First-principles data

According to PET-OMat-S (machine-learned potential), TiTa2NiSi4 [Pmm2] has an enthalpy of formation of -0.31 eV per atom.
At the rev-vdW-DF2 level, demicheleite-(Br) (BiSBr) shows a me* of 0.38 m0.
According to HSE06 hybrid DFT, LaTaN2O [Fmmm] (input structure in space group C2/m) has an average volume per atom of 13.0 Å3/atom.
According to DFT-LDA, Ni3Rh5 [P4/mmm] has a calculated energy gap of 0.00 eV.